First-principles data

[optB88-vdW//rev-vdW-DF2] the reaction CH3CH(CH3)OH* → CH3CH(CH3)O* + H* on Rh(111) precovered with 3.0 PF3 per nm², 1.01 nm² cell (remark: the same calculation in rev-vdW-DF2 missed its lab check on clean surfaces' barriers): activation barrier from the adsorbed reactant = 0.93 eV, energy of the transition state less that on the clean surface, both relative to the gas = -0.15 eV
[r2SCAN+rVV10//rev-vdW-DF2] CH3CHCH2* → CH3CCH2* + H* on Hf/N-terminated HfN(100) (remark: the same calculation in rev-vdW-DF2 missed its lab check): activation barrier from the adsorbed reactant = 0.99 eV, energy of the transition state relative to the gas-phase reactant = -0.42 eV
[optB88-vdW//rev-vdW-DF2] CHCC* → CCC* + H* step on a η2-CuAl(001) slab with Al/Cu termination, Miller indices referred to axes b < c < a (remark: the same calculation in rev-vdW-DF2 missed its lab check): activation barrier from the adsorbed reactant = 2.23 eV
[r2SCAN+rVV10//rev-vdW-DF2] HCHO* → CH2* + O* on Ru(0001) precovered with 2.9 tmm nm⁻², 1.02 nm² cell, tmm: trimethylenemethane (remark: the same calculation in rev-vdW-DF2 missed its lab check on clean surfaces' barriers): activation barrier from the adsorbed reactant = 1.20 eV, reverse activation barrier from the separately adsorbed products = 2.18 eV, energy of the transition state less that on the clean surface, both relative to the gas = 0.57 eV